Simulation summary

1. monoclinic Cr2O5 [C2/c, No. 15], element: Li: r2SCAN+U mean binding energy of Li in the voids 3.91 eV per atom, mean voltage on filling with Li 3.91 V, swelling on filling with Li 1.5 %, Li atoms taken up per formula unit 0.5, energy above rivals once filled with Li 81 meV per atom
2. Ca2FeWO6 [P-1]: r2SCAN+U net moment 0.0 μB per atom
3. monoclinic Cu2SiSe3 [Cc, No. 9]: HSE06 with spin-orbit coupling computed band gap 1.4 eV
4. Ca2VReO6 [P21/c]: r2SCAN+U computed least direct gap 0.25 eV